Calculations on the (10-10) surface of MgRh3In2 [P-3m1] (7.7 Å film) with HSE03 yield a density of states within about 0.2 eV of the Fermi level of 0.301 states/eV per atom.

With r2SCAN, we obtain for the WTiC2 (10-10) surface [P31m] (14.8 Å film) a density of states within about 0.2 eV of the Fermi level of 0.391 states/eV per atom.

With HSE06, we obtain for the Ru2RhCo3 (11-20) surface [P3m1] (7.9 Å film) a density of states within about 0.2 eV of the Fermi level of 0.446 states/eV per atom, a spin polarisation near the Fermi level of -2.43 % and a largest spin moment on one atom of 2.198 μB.

With SOGGA, we obtain for the (001) surface of Mg4ScSe5 [I4/mmm] (13.7 Å film) a density of states within about 0.2 eV of the Fermi level of 0.275 states/eV per atom.

Calculations on Y3AuAl3Si2 [P-62m] with r2SCAN yield a density of states within about 0.2 eV of the Fermi level of 0.479 states/eV per atom.

With r2SCAN, we obtain for AuAg2In [I-4m2] a density of states within about 0.2 eV of the Fermi level of 0.273 states/eV per atom and a mean Fermi velocity of 13.57 10⁵ m/s.

Calculations on TaPd [P4/mmm] with WC yield a density of states within about 0.2 eV of the Fermi level of 0.759 states/eV per atom, a mean Fermi velocity of 5.319 10⁵ m/s, a shear modulus (Hill average) of 78.50 GPa, a Young's modulus (Hill average) of 211.5 GPa, an elastic constant C11 of 408.6 GPa and an elastic constant C12 of 112.4 GPa.

Calculations on the Sc6SbSe5 (010) surface [C2/m] (5.8 Å film) with HSE06 yield a density of states within about 0.2 eV of the Fermi level of 0.550 states/eV per atom.

With r2SCAN, we obtain for a (001) thin film of Co2Pt (about 11 Å thick, with Fe for the outermost Co) a density of states within about 0.2 eV of the Fermi level of 0.786 states/eV per atom and a largest spin moment on one atom of 3.231 μB.

Calculations on the ZrNi2Sn (10-10) surface [P63/mmc] (3.7 Å film) with r2SCAN yield a density of states within about 0.2 eV of the Fermi level of 0.702 states/eV per atom.

Calculations on the SrAgAl2Si (010) surface [Imm2] (8.8 Å film) with HSE12s yield a density of states within about 0.2 eV of the Fermi level of 0.281 states/eV per atom.

Calculations on the Zr3Ir2RhGa3 (10-10) surface [P-62m] (18.6 Å film) with r2SCAN (remark: doubtful) yield a density of states within about 0.2 eV of the Fermi level of 0.543 states/eV per atom.

Calculations on WSb2S [C2/m] with r2SCAN yield a density of states within about 0.2 eV of the Fermi level of 0.147 states/eV per atom.

Calculations on Tb2Ni2Sn [P4/mbm] with v2-sregTM yield a density of states within about 0.2 eV of the Fermi level of 1.634 states/eV per atom, a spin polarisation near the Fermi level of -59.32 % and a largest spin moment on one atom of 5.825 μB.

With LDA, we obtain for Cu8P [I4/mmm] a density of states within about 0.2 eV of the Fermi level of 0.316 states/eV per atom.

With HISS, we obtain for Hf4RuRh3 [I4/mmm] a density of states within about 0.2 eV of the Fermi level of 0.488 states/eV per atom.

With r2SCAN, we obtain for the CoV (10-10) surface [P63/mmc] (12.2 Å film) (remark: doubtful) a density of states within about 0.2 eV of the Fermi level of 0.919 states/eV per atom, a spin polarisation near the Fermi level of -14.37 % and a largest spin moment on one atom of 1.857 μB.

Calculations on the Hf2NiGe2 (010) surface [C2/m] (7.8 Å film) with GAM yield a density of states within about 0.2 eV of the Fermi level of 0.771 states/eV per atom.

Calculations on Ni3Al2 [Fdd2] with r2SCAN yield a density of states within about 0.2 eV of the Fermi level of 0.542 states/eV per atom.

With r2SCAN+rVV10, we obtain for the Ni3AgAl4 (110) surface [P4/mmm] (4.1 Å film) (remark: doubtful) a density of states within about 0.2 eV of the Fermi level of 0.432 states/eV per atom.

Calculations on the (100) surface of LaPdSn2 [Cmcm] (4.5 Å film) with PBEsol yield a density of states within about 0.2 eV of the Fermi level of 0.902 states/eV per atom.

With r2SCAN+rVV10, we obtain for the (001) facet of indium (In) [P4132] (6.0 Å film) (remark: doubtful) a density of states within about 0.2 eV of the Fermi level of 0.406 states/eV per atom.

Calculations on a (100) thin film of Au2Cu8Ge (about 13 Å thick (on the ordered crystal's own axes), with Ag for the outermost Au) with r2SCAN yield a density of states within about 0.2 eV of the Fermi level of 0.335 states/eV per atom.

Calculations on Nb4Mo [I4/m] with LDA yield a density of states within about 0.2 eV of the Fermi level of 1.150 states/eV per atom.

Calculations on the La3FeC3 (110) surface [Cmcm] (13.4 Å film) with PBEsol yield a density of states within about 0.2 eV of the Fermi level of 0.654 states/eV per atom, a spin polarisation near the Fermi level of -7.62 % and a largest spin moment on one atom of 0.624 μB.

With HSE06+D3(BJ), we obtain for an atomically thin sheet of TaSnSSe3 [Pm] (1 layer) a density of states within about 0.2 eV of the Fermi level of 0.325 states/eV per atom.

With SCAN+rVV10, we obtain for Rh3Sn [I4/mmm] a density of states within about 0.2 eV of the Fermi level of 1.263 states/eV per atom and a mean Fermi velocity of 2.146 10⁵ m/s.

Calculations on the Sc3RhAu2 (101) surface [P4/mmm] (9.4 Å film) with PBEsol (remark: doubtful) yield a density of states within about 0.2 eV of the Fermi level of 0.882 states/eV per atom.

With HSE06, we obtain for the NbPd2 (110) surface [I4/mmm] (7.1 Å film) a density of states within about 0.2 eV of the Fermi level of 0.571 states/eV per atom.

With PBEsol, we obtain for SmRu2Si2 [I4/mmm] a density of states within about 0.2 eV of the Fermi level of 2.482 states/eV per atom, a spin polarisation near the Fermi level of 77.46 % and a largest spin moment on one atom of 5.343 μB.

Calculations on Ta4FeCo [I422] with vdW-DF2 yield a density of states within about 0.2 eV of the Fermi level of 0.990 states/eV per atom.

With r2SCAN+SOC, we obtain for the Sc2TeSe (11-20) surface [P-6m2] (7.7 Å film) a density of states within about 0.2 eV of the Fermi level of 0.756 states/eV per atom.